Calculated properties

| Crystal | Symmetry | Case | Method | Remark | Highest phonon wavenumber at q = 0 (without LO–TO splitting) [cm⁻¹] |
|---|---|---|---|---|---|
| ordered In0.5Ga0.5As0.75Sb0.25 | P3m1 | - | GFN1-xTB (tight binding) | without LO-TO splitting | 247 |
| NaAsCO | R-3 | - | PBEsol | without LO-TO splitting | 869 |
| Pt-Ni-Al compound Pt2NiAl3 | R3m | - | r2SCAN | without LO-TO splitting | 323 |
| calcium vanadium oxide (Ca5VO6) | C2/m | ε_[010] = +1%, uniaxial | PBEsol | not the ground state; without LO-TO splitting | 474 |
| NiAs-type scandium monotelluride | P6_3/mmc | - | PBEsol | without LO-TO splitting | 228 |
| V-In compound V2In | I4/mmm | -1% equibiaxial strain in (001) | PBEsol | without LO-TO splitting | 301 |
| paraelectric barium monoaluminate | - | ε_[1-100] = -0.75%, uniaxial | rigid-ion Morse (force field) | without LO-TO splitting | 909 |
| Mn3ZnC | Pm-3m | +1.2% biaxial strain in the (110) plane | MACE-MPA-0 (machine-learned potential) | without LO-TO splitting | 577 |
| Ca2Co4B4ON | Cmmm | ε_[100] = +1.2%, uniaxial | r2SCAN | without LO-TO splitting | 1160 |
| calcium zinc oxide (Ca2ZnO3) | Immm | at the lattice parameters of Sr2ZnO3 | LDA | without LO-TO splitting | 568 |
| Ga2TaNbO8 | P2 | - | PBEsol | without LO-TO splitting | 814 |
| ordered Hf0.5Ti0.5SnC2 | P3m1 | - | PET-MAD-S 1.6+D3(BJ) (machine-learned potential) | without LO-TO splitting | 712 |
| In-Al-Bi compound In2AlBi3 | Cm | - | PBEsol | without LO-TO splitting | 184 |
| SrCaNI | R-3m | - | PBEsol | without LO-TO splitting | 438 |
| ordered Bi2S0.5Se0.5Te2 | Pm | - | PET-OMAD-S+D3(BJ) (machine-learned potential) | without LO-TO splitting | 208 |
| tantalum osmium phosphide (TaOsP) | P-62m | - | PET-MAD-S 1.6 (machine-learned potential) | without LO-TO splitting | 412 |